Calculations on CH3CH2CH2* → CH3CHCH2* + H* on the Si-terminated Mo3Si(110) surface with rev-vdW-DF2 (remark: not checked against measurements) yield an energy change of the surface reaction, each species adsorbed on its own of 0.72 eV.

With HSE06, we obtain for H at an interstitial site in amorphous InGaZnO4 formed by cooling at 3 K/ps (mean over the 3 sites having 1 In and 1 Zn as neighbours) (remark: a learned potential made the glass; not checked against measurements; in r2SCAN it would probably ionise first at some sites; a larger cell would probably lower r2SCAN's barrier at most sites) a min. single-hop energy barrier for hydroxyl formation from H bound to metal, charge state -1 of 1.34 eV.

With DD-PBE0 on HSE06 geometries, we obtain for Al on Zr's site in monoclinic ZrO2 (P21/c) (charge 0, spin 1/2, about C1 symmetry, nucleus: Zr with 7 O at 2.03 to 2.34 Å, 2.34 Å from the atom with the most spin) (remark: a lower, rearranged state exists; the isotropic part lacks core polarization) a b(⁹¹Zr) (axial hf coupling, A∥ = a + 2b) of 0.60 MHz.

With RPBE//r2SCAN+rVV10, we obtain for the reaction Cl* + H* → HCl(g) (recombinative desorption) at neighbouring atoms of two dimers in one row (Si-Cl and Si-H) on otherwise clean Si(001)-2×1, with one C atom as the first atom's partner in its dimer (2.36 nm² cell) (remark: not checked against measurements) a reaction energy to the separated products of 1.98 eV.

With PBEsol, we obtain for tetragonal Hf0.5Zr0.5O2 (P42/nmc) (εxx = εyy = -2% referred to the polar phase's (001) plane, this phase's own lowest-energy orientation, one SQS realization, Hf16Zr16O64) (remark: not checked against measurements) an orientationally averaged ε∞ of 5.39.

Calculations on an O atom (bonded to 1 Ga and 3 Zn; 3.01 Å from the defect) at an O vacancy (charge 0; the missing O was bonded to 2 Ga and 1 Zn; nearest metals Ga at 1.6 Å, Ga at 1.6 Å, Zn at 2.9 Å, Zn at 3.4 Å and Zn at 3.4 Å) in a-GaZnO (Ga:Zn = 1:2) with r2SCAN (remark: such values missed their lab check; a learned potential made the glass; includes a lasting rearrangement of the glass; the sign means little, as η is near 1) yield a nuclear quadrupole coupling constant C_Q of ¹⁷O of 1.38 MHz and an asymmetry parameter of the nuclear quadrupole interaction of 0.97.

With rev-vdW-DF2, we obtain for CH2NH2(a) → CH2NH(a) + H(a) on RhAl(110)-Al/Rh a N-H bond length in the transition state (breaking bond) of 1.56 Å, a rigid-slab imaginary frequency at the first-order saddle point, given as a positive number of 778 cm⁻¹, a transition-state net Bader charge of the adsorbate of -0.72 e and a ZPE(TS) − ZPE(reactant state) of -0.24 eV.

Calculations on a neutral Ca atom interacting with a neutral Cd atom in vacuum (energetically lowest electronic state obtained) with scalar-relativistic r2SCAN yield an energy of the second-lowest electron configuration found relative to the lowest at r = 2.8 Å of 0.27 eV, an energy of the second-lowest electron configuration found relative to the lowest at r = 3 Å of 0.48 eV and an energy of the second-lowest electron configuration found relative to the lowest at r = 3.25 Å of 0.70 eV.

Calculations on the reaction MoCl5 → MoCl4* + Cl* (with one of the surface's O pulled off it and onto the Mo in the product's settled form, so that the unit has no bond to the surface) on amorphous Al2O3 with 7.2 OH/nm² (slab cell with a surface area of 1.11 nm²) with optB88-vdW//r2SCAN+rVV10 (remark: not checked against measurements; one patch of a glass that a learned potential made; other bonds change too; the slab has a lower form) yield a reaction energy from the separated reactants to the adsorbed products, with the surface annealed of -2.84 eV.

Calculations on La on In's site in bixbyite In2O3 (Ia-3) (on the 24d site with 6 O neighbours at a mean 2.19 Å) with r2SCAN yield a shortest La–O separation, defect charge +2 of 2.32 Å, a displacement of La from the lattice site in charge state +2 of 0.20 Å, a shortest La–O separation, defect charge +1 of 2.25 Å, a displacement of La from the lattice site in charge state +1 of 0.05 Å, a shortest La–O separation, defect charge 0 of 2.30 Å and a displacement of La from the lattice site in charge state 0 of 0.04 Å.

With ωB97M-V//ωB97X-D3(BJ), we obtain for SeF4 → SeF3 + F (gas phase) (remark: not checked against measurements) a BDE at 0 K of 3.86 eV.

With harmonic transition-state theory on optB88-vdW//rev-vdW-DF2, we obtain for the reaction WO2Cl2* → WOCl2* + O* on Si-terminated tetragonal WSi2(112) (remark: the same calculation in rev-vdW-DF2 missed its lab check on barriers; an earlier saddle may be higher; it probably has a faster way to split) a log10(k1/s⁻¹), forward step, T = 200 °C of 2.0, a log10(k1/s⁻¹), forward step, T = 300 °C of 3.9, a log10(k1/s⁻¹), forward step, T = 400 °C of 5.2 and a reactive sticking coefficient at 300 °C (log10) of 0.0.